Simulation summary

crystal, space group, case, theory, remark, result
"In-Ga-Zn oxide (amorphous, 2:1:1 metal atomic ratio)", -, "O atom (bonded to 2 In and 1 Ga; 2.95 Å from the defect) at interstitial H (charge -1; as H on metal; nearest metals Zn at 1.6 Å, In at 1.8 Å, In at 3.2 Å, In at 3.4 Å and Ga at 3.5 Å)", DFT-r2SCAN, "not checked against measurements; a learned potential made the glass; usually not the lowest form at this charge; includes a lasting rearrangement of the glass; without the cell's charged background, about 0.2 eV higher per unit of positive charge; with the core hole its sign may differ", O 1s BE shift (initial state only) vs. mean O BE of the defect-free film 0.59 eV; initial-state O 1s core-level shift (CLS) from the same atom's binding energy in the pristine structure 0.31 eV
cubic Y2O3, #206, "yttrium vacancy, charge -2, spin 1/2, on the Y site with 6 O at a mean 2.28 Å, about C1 symmetry, nucleus: Y with 6 O at 2.24 to 2.30 Å, 4.37 Å from the atom with the most spin", r²SCAN on HSE06 geometries, this charge is never the stable one; the isotropic part lacks core polarization, ⁸⁹Y isotropic hyperfine coupling constant -1.53 MHz; Y-89 axial HFCC b (A∥ = a_iso + 2b) -0.44 MHz
otherwise H-covered Si(001)-2×1, -, "band of the bend of SiH bonded to three Si (2 modes per cell) at the reacting site after the step Si2H6(g) → Si2H5* + H* (at the two atoms of one dimer (bare Si and bare Si)), 2.4 nm² cell", rev-vdW-DF2, the product may have lower forms, intensity-weighted mean harmonic frequency 595 cm-1
zinc-blende Si0.5Ge0.5, -, "copper atom occupying a silicon lattice site, an ordered alloy, charge 0, spin 1/2, about Cs symmetry, nucleus: Cu with 4 Ge at 2.33 to 2.39 Å, part of the defect, 2.39 Å from the atom with the most spin", r²SCAN on HSE06 geometries, "not checked against measurements; not the lowest state that a search found; not HSE06's ground state; probably depends on the cell's size; a mean over unlike nuclei or directions; sensitive to the k-mesh; rough, as it's sensitive to the k-mesh; the sign means little, as η is near 1", ⁶³Cu NQCC (eQV_zz/h) 34.8 MHz
clean TiN(100) slab, -, "Si atom (in C3H9Si; bonded to 3 C, and to N of the surface) of reacted SiMe3Cl (split into C3H9Si (on N and Ti) and Cl (on Ti)), coverage 0.86 per nm²", r²SCAN+rVV10, other products may be lower, length of the shortest silicon–carbon bond 1.87 Å; longest Si–C bond 1.89 Å; distance from adsorbate Si to the bonded surface N atom 1.76 Å; height h above the top non-H atom of the adsorbate-free slab 2.0 Å
pristine copper (100) substrate, -, "N atom (in C2H6N; bonded to 2 C, and to 2 Cu of the surface) of the adsorbed product of the step SiMe3(NMe2) → SiMe3* + NMe2*, coverage 0.99 per nm²", r²SCAN ΔSCF on r²SCAN+rVV10 geometries, "its lab check passed, but had no case like this; the product may have lower forms", nitrogen 1s electron binding energy below the Fermi level after calibration against a single experimental peak 397.73 eV
"second transition state in the aqueous cleavage of the Si-Si bond of SiF2-Si on an edge of a ten-atom cage cut from silicon and capped with H, as on a (100) face (a cluster model of silicon) by F⁻", -, "3 further explicit waters, etchant at 1 mol/L, associative path; at this point: Si-O forms and Si-Si breaks", B3LYP-D4/C-PCM, -, Si–Si distance to the leaving group 3.763 Å; magnitude of the unstable-mode frequency 156 cm-1; interatomic distance r(Si-O) for the developing bond 2.260 Å; angle between the forming bond and the leaving-group bond 98 deg
bixbyite-type In2O3(111) with 3.4 HF per nm² adsorbed on the clean surface, -, 1.78 nm² cell, r²SCAN+rVV10, "a rebuilt layer, which a real surface needn't reach; from a provisional projection", bond-averaged F-In ICOHP for added F atoms with In coordination number 2 -3.02 eV; mean fluorine–indium bond order (ICOBI) for added fluorine bound to 2 In 0.30
the reaction cyclo[CH2CH2CHCHCH]* → CpH* + H* on Mo/N-terminated β-Mo2N(001), -, -, harmonic transition-state theory on RPBE//rev-vdW-DF2, -, "log10(k1/s⁻¹), forward step, T = 200 °C 10.1; log10(k1/s⁻¹), forward step, T = 300 °C 10.7; log10(k1/s⁻¹), forward step, T = 400 °C 11.1; log10 of the reverse rate coefficient in s⁻¹ per surface site at 300 °C, for unit coverages of the reacting species 6.5"
"In-Ga-Zn oxide (amorphous, 4:1:1 metal atomic ratio)", -, "O atom (neighbours Ga at 1.90 Å (which has 5 O), In at 2.01 Å (5 O), In at 2.07 Å (6 O)), defect-free, quenched sample 3, 1 eV broadening, energy scale calibrated to ZnO's measured peak", r²SCAN with a full core hole, not checked against measurements; a learned potential made the glass, maximum cross-section σ_max of the 1st of 2 O K-edge absorption peaks 1.08 Mb; maximum cross-section σ_max of O K-edge absorption peak 2 of 2 0.69 Mb
reaction Ti(N(CH3)2)4(g) + 3/2 [AlI3]2(g) + 5/2 H2(g) → Al3Ti(s) + 4 CH3NCH2(g) + 9 HI(g), -, -, ωB97M-V with measured sublimation enthalpies and rev-vdW-DF2's formation energy of the solid, this method missed its lab check, ΔH_rxn(298 K) 13.76 eV
gas-phase dissociative ionization e⁻ + α-terpinene → C10H15⁺ (SMILES C[C](C)C1=CC=C(C)CC1) + H + 2 e⁻, -, "parent molecule: 1-isopropyl-4-methyl-1,3-cyclohexadiene", B2GP-PLYP-D3(BJ)//ωB97X-D3(BJ), this method's mean absolute error is over its lab check's limit, "Eth (thermochemical, 0 K) 9.22 eV"
"thermal ALD of Rh on Rh(111) from Rh(CH2CHCHCH2)Cp, then chd", -, "doses: 10 Pa for 2 s then 100 Pa for 10 s, with 5 s purges, chd: 1,3-cyclohexadiene", a mean-field microkinetic model on optB88-vdW//rev-vdW-DF2 (worse than guessing on published processes), "this model missed its lab check; the precursor already loosens a ligand as it lands; the model has no sink for the precursor's carbon, so any that stays limits growth; no growth of Rh, with solid C favoured; that may be false, as this functional puts deposition too far uphill; not yet steady; a gap in growth may be false, as a full layer can jam in the model", net growth per cycle (GPC) of Rh at 200 °C 0.00 atoms/nm²
LiRhGa2, Fm-3m, -, RPBE, not checked against measurements, Fermi surface area (both spin channels included) 37.7 Å⁻²; Fermi velocity averaged over the Fermi surface 8.37 ×10⁵ m/s; Fermi-level DOS per atom 0.433 states/(eV atom)
"a-SiC:H (42 at.% H, Si40C44H60)", -, "one N2 molecule, at one cell's lowest site, centred 2.08 Å from the nearest atom of the undisturbed glass, closest contact N to H 2.01 Å, at rest", r²SCAN+rVV10, the glass is a bond-switching model, total Bader charge of the molecule -0.07 e; bond length r of the molecule 1.115 Å; largest shift in position of a host atom 0.18 Å; strain energy E_strain of the host glass 0.11 eV
individual Pt adatom on the bare Ta-terminated (0001) face of θ-phase TaN, -, -, rev-vdW-DF2, the same calculation in r2SCAN+rVV10 missed its lab check on barriers, hopping diffusion barrier E_hop along the lowest-barrier direction 0.552 eV